Computed values

compound, case, theory, remark, result
"hydroxylated monoclinic ZrO2(-111), with 4.5 bridging OH per nm²", "C atom (bonded to H and 2 N; C-N 1.33 to 1.34 Å) of intact adsorbed 1,2,4-triazole, coverage 0.75 per nm²", r2SCAN on r2SCAN+rVV10 geometries, -, "atoms-in-molecules (AIM) charge on C in the ground state 1.10 e; atoms-in-molecules (AIM) charge on C with the core vacancy present and its charge counted -0.18 e; screening electrons gained by the adsorbate with the core hole (Bader count, which overstates charge transfer) 0.13"
adsorbate-free Ru(0001), "C atom (bonded to 3 H and N; one of 3 alike) of intact adsorbed AlH3(NMe3), coverage 0.99 per nm²", r2SCAN on r2SCAN+rVV10 geometries, -, atoms-in-molecules (AIM) charge on C in the ground state 0.24 e
amorphous Al2O3 with 7.2 OH per nm², "C atom (in a molecule with no bond to the surface; bonded to 2 H and 2 C; one of 2 alike) of intact adsorbed tricarbonyl(1,3-cyclohexadiene)ruthenium, coverage 0.90 per nm²", r2SCAN on r2SCAN+rVV10 geometries, "one small patch, and a learned potential made the glass; the surface is metastable, as it has a lower form", "atoms-in-molecules (AIM) charge on C in the ground state 0.05 e; atoms-in-molecules (AIM) charge on C with the core vacancy present and its charge counted -1.09 e; screening electrons gained by the adsorbate with the core hole (Bader count, which overstates charge transfer) 0.06"
GaAs, "Te-C pair (TeAs–CAs), charge 0, atom: C with 4 Ga at 2.02 to 2.05 Å, part of the defect", r2SCAN, -, QTAIM atomic charge of C in the ground state -1.24 e
"hydroxylated wurtzite ZnO(0001), with 5.6 bridging OH per nm²", "C atom (in C6H15InN; bonded to 2 H, N and C) of the adsorbed product of the step O-H* + InMe2(dmp) → O-InMe(dmp)* + CH4 (dmp = 3-dimethylaminopropyl), coverage 0.92 per nm²", r2SCAN on r2SCAN+rVV10 geometries, the slab has an unscreened polarization field; the product may have lower forms, "atoms-in-molecules (AIM) charge on C in the ground state 0.39 e; atoms-in-molecules (AIM) charge on C with the core vacancy present and its charge counted -0.74 e; screening electrons gained by the adsorbate with the core hole (Bader count, which overstates charge transfer) 0.13"
clean Cu₂O(111) surface, "C atom (in C2H5; bonded to 3 H and C) of reacted ZnEt2 (split into C2H5Zn (on Cu and O) and C2H5O (with O from the slab, with no bond to the surface)), coverage 0.81 per nm²", r2SCAN on r2SCAN+rVV10 geometries, "another termination may be more stable; the surface is metastable, as it has a lower form; includes a rearrangement of the slab; other products may be lower", "atoms-in-molecules (AIM) charge on C in the ground state 0.01 e; atoms-in-molecules (AIM) charge on C with the core vacancy present and its charge counted -1.10 e; screening electrons gained by the adsorbate with the core hole (Bader count, which overstates charge transfer) 0.21"
"(0001) face of hexagonal-phase La₂O₃ after hydroxylation, with OH at an areal density of 10.0 nm⁻²", "C atom (bonded to O and 2 C, and to O of the surface) of intact adsorbed acetylacetone (enol), coverage 0.83 per nm²", r2SCAN on r2SCAN+rVV10 geometries, "one of several forms of this termination; the surface is metastable, as it has a lower form; at best metastable, as a reacted form is lower; a bond of the surface opens", atoms-in-molecules (AIM) charge on C in the ground state 1.07 e
α-cristobalite SiO2(101) with 4.9 OCH3 per nm², "surface C atom (bonded to 3 H, and to C of the adsorbate; 1.6 Å above the adsorbate-free surface's top heavy atom) beside reacted AlMe3 (split into C2H6Al (on O) and C2H6 (with CH3 from the slab, with no bond to the surface)), coverage 0.61 per nm²", r2SCAN on r2SCAN+rVV10 geometries, other products may be lower, atoms-in-molecules (AIM) charge on C in the ground state 0.14 e; atoms-in-molecules (AIM) charge on C with the core vacancy present and its charge counted -1.10 e
"4H-SiC(0001), with one OH on each top Si atom", "C atom (bonded to 3 H and N; one of 8 alike) of intact adsorbed Zr(NMe2)4, coverage 1.02 per nm²", r2SCAN on r2SCAN+rVV10 geometries, "an idealized termination; at best metastable, as a reacted form is lower", "atoms-in-molecules (AIM) charge on C in the ground state 0.33 e; atoms-in-molecules (AIM) charge on C with the core vacancy present and its charge counted -0.77 e; screening electrons gained by the adsorbate with the core hole (Bader count, which overstates charge transfer) 0.09; initial-state C 1s CLS range over like atoms (max − min) 0.50 eV"
adsorbate-free Ta(110), "C atom (in C5H12AlO; bonded to 3 H and C, and to Ta of the surface) of reacted AlMe2(OiPr) (split into C5H12AlO (on Ta) and H (on Ta)), coverage 0.81 per nm²", r2SCAN on r2SCAN+rVV10 geometries, other products may be lower, "atoms-in-molecules (AIM) charge on C in the ground state -0.14 e; atoms-in-molecules (AIM) charge on C with the core vacancy present and its charge counted -1.17 e; screening electrons gained by the adsorbate with the core hole (Bader count, which overstates charge transfer) 0.55"
bare Cu(111), "C atom (bonded to 3 H and Si; one of 2 alike) of intact adsorbed SiMe2(OMe)2, coverage 1.14 per nm²", r2SCAN on r2SCAN+rVV10 geometries, the hole is probably overscreened in this small cell, "atoms-in-molecules (AIM) charge on C with the core vacancy present and its charge counted -1.45 e; screening electrons gained by the adsorbate with the core hole (Bader count, which overstates charge transfer) 0.40"
clean TiN(100) surface, "C atom (in C4H10O3P; bonded to 2 H, C and P) of reacted BuPO3H2 (split into C4H10O3P (on Ti) and H (on Ti)), coverage 0.56 per nm²", r2SCAN on r2SCAN+rVV10 geometries, other products may be lower, atoms-in-molecules (AIM) charge on C in the ground state -0.59 e